free-standing Hf0.5Zr0.5O2 slab (parent phase: tetragonal P42/nmc, orientation: (112), cation layers: 8), indexed on a 3.6 × 3.6 × 5.2 Å cell, Hf and Zr in alternate planes, at -1.5% biaxial strain, bare by r2SCAN+rVV10 (remark: not checked against measurements) => cation layer 1 effective coordination number (layers numbered from the higher-vacuum-level side) 5.5, cation layer 2 effective coordination number (layers numbered from the higher-vacuum-level side) 6.2, cation layer 3 effective coordination number (layers numbered from the higher-vacuum-level side) 7.2, cation layer 4 effective coordination number (layers numbered from the higher-vacuum-level side) 6.4, cation layer 5 effective coordination number (layers numbered from the higher-vacuum-level side) 6.6, cation layer 6 effective coordination number (layers numbered from the higher-vacuum-level side) 7.0
unsupported 5-cation-layer ZrO2 (100) slab cleaved from the cubic Fm-3m phase, bare, held to its symmetry by r2SCAN+rVV10 (remark: not checked against measurements; keeps its phase only while its symmetry is held) => cation layer 1 effective coordination number (layers numbered from the surface, mean of top and bottom) 5.1, cation layer 2 effective coordination number (layers numbered from the surface, mean of top and bottom) 7.2, cation layer 3 effective coordination number (layers numbered from the surface, mean of top and bottom) 7.8
free-standing HfO2 slab (parent phase: tetragonal P42/nmc, orientation: (110), cation layers: 6), indexed on a 3.6 × 3.6 × 5.2 Å cell, at +3% biaxial strain, bare, held to its symmetry by r2SCAN+rVV10 (remark: not checked against measurements; keeps its phase only while its symmetry is held) => cation layer 1 effective coordination number (layers numbered from the surface, mean of top and bottom) 5.0, cation layer 2 effective coordination number (layers numbered from the surface, mean of top and bottom) 5.9, cation layer 3 effective coordination number (layers numbered from the surface, mean of top and bottom) 5.9